| Formula | Space group | Case | Theory | Remark | Result |
|---|---|---|---|---|---|
| cubic BiGaZn | F-43m, no. 216 | (110) surface plane, thickness t = 9.3 Å | DFT (r2SCAN) | - | calculated E_gap 0.27 eV |
| trigonal B₂Pt₆Y | P-31m, no. 162 | - | mBEEF | - | density of states N(E) averaged over approximately EF ± 0.4 eV 0.306 states/eV per atom |
| rhombohedral Nb₃W | R-3m, no. 166 | (0001) surface plane, thickness t = 5.6 Å | r2SCAN+SOC | doubtful | density of states N(E) averaged over approximately EF ± 0.2 eV 0.930 states/eV per atom |
| monoclinic As₂BaSb | C2/m, no. 12 | neutral vacancy on the barium sublattice, supercell size: 32 atoms | DFT (r2SCAN) | - | average outward relaxation of the first-neighbor shell around the defect -0.008 angstrom; largest atomic shift in the host crystal 0.275 angstrom |
| rhombohedral rubidium chloride (RbCl) | R3m, no. 160 | substitutional barium on the rubidium site (site 1 of 2), 1 in every 14 substituted | hybrid DFT (HSE06) | doubtful | net magnetic moment of the simulation cell (spin only) 1 Bohr magnetons |
| orthorhombic Al₆CoGa₂ | Immm, no. 71 | - | DFT (PBEsol) | - | heat of formation -0.16 eV atom⁻¹ |
| monoclinic Cd₃Ga₂HfO₈ | Cm, no. 8 | - | hybrid DFT (HSE06) | - | calculated width of the largest electronic gap close to EF 2.691 eV; calculated HOMO-LUMO gap 2.691 eV |
| Sc5PdGa4 | P4/mmm | - | hybrid DFT (HSE06) | - | calculated E_gap 0.00 eV |
| rhombohedral Bi₂CaSn₂ | R-3m, no. 166 | (10-11) surface plane, thickness t = 11.6 Å | DFT (r2SCAN) | - | surface energy per unit area 0.73 J m⁻² |
| Y4RuCu2Zn | R-3m | - | MACE-MPA-0 (machine-learned potential) | - | cell volume per atom 21.3 A^3/atom |
| tetragonal Pt₄Ta₃ | I4/mmm, no. 139 | (110) surface plane, thickness t = 7.1 Å | r2SCAN+SOC | doubtful: it includes the strain energy of another functional's geometry | surface energy per unit area 2.01 J m⁻² |
| trigonal CdS₂TeZn₂ | P3m1, no. 156 | - | Stillinger-Weber (force field) | - | shear modulus (VRH average) 37.97 GPa; Hill Young's modulus EH 98.83 GPa; second-order elastic constant C11 152.9 GPa; second-order elastic constant C12 65.45 GPa; second-order elastic constant C13 48.37 GPa; second-order elastic constant C33 124.2 GPa |
| HfNb2VN4 | P3m1 | (11-20) surface, 4.4 Å film | DFT (r2SCAN) | - | density of states N(E) averaged over approximately EF ± 0.2 eV 0.575 states/eV per atom |
| monoclinic P₆Sc₅Y | C2/m, no. 12 | - | hybrid DFT (HSE06) | doubtful: it includes the strain energy of another functional's geometry | heat of formation -1.70 eV atom⁻¹ |
| tetragonal Au₅Ca₆Cu₃Sc₂ | I4mm, no. 107 | - | DFT (r2SCAN) | - | density of states N(E) averaged over approximately EF ± 0.4 eV 0.629 states/eV per atom; excess enthalpy over a mechanical mixture of P4/mmm Ca₃ScAu₄ and P4/mmm Ca₃ScCu₄ -0.823 meV per atom |
| orthorhombic SSc₂Si | Cmcm, no. 63 | neutral native silicon interstitial, 32-atom supercell, elemental reference states | SOGGA | doubtful: it includes the strain energy of another functional's geometry | E_f 3.70 eV |
| trigonal HfSe₃Te₃Zr₂ | P3m1, no. 156 | substitutional sulfur on the tellurium site (site 3 of 3), 1 in every 12 substituted | HSE12 | - | density of states N(E) averaged over approximately EF ± 0.4 eV 0.091 states/eV per atom |
| orthorhombic Al₂As₃In | Cmc2₁, no. 36 | neutral aluminum antisite on the arsenic site (next to 2 Al and 2 In), 36-atom supercell, elemental reference states | r2SCAN+D3(BJ)-ATM | doubtful: it includes the strain energy of another functional's geometry | E_f 3.58 eV |
| rhombohedral ordered SrIn₁.₅Ga₀.₅O₄ | R-3m, no. 166 | - | hybrid DFT (HSE06) | - | cell volume per atom 14.4 A^3/atom |
| monoclinic AlMoW₄ | C2/m, no. 12 | - | EAM (force field) | - | shear modulus (VRH average) 110.8 GPa; Hill Young's modulus EH 288.5 GPa; largest normal-mode wavenumber at the simulation cell's Brillouin-zone center 318.1 cm⁻¹; excess enthalpy over a mechanical mixture of C2/m Mo₅Al and C2/m W₅Al 15.90 meV per atom; Poisson's ratio from the Hill-averaged bulk and shear moduli 0.302; longitudinal sound velocity vl (polycrystalline) 5.166 km s⁻¹ |
| monoclinic Cr₂Nb₃Ta₂TiW₈ | Pm, no. 6 | - | DFT (PBEsol) | - | cell volume per atom 15.7 A^3/atom |
| Pt5Al | P4/mmm | (110) surface, 9.8 Å film | hybrid DFT (HSE06) | - | workfunction 5.33 eV |
| LaCo2BP | I4mm | neutral P vacancy, 25-atom cell | DFT (r2SCAN) | - | density of states N(E) averaged over approximately EF ± 0.4 eV 0.599 states/eV per atom |
| monoclinic Hf₂N₃Ti₂ | C2/m, no. 12 | - | DFT (r2SCAN) | - | calculated E_gap 0.00 eV |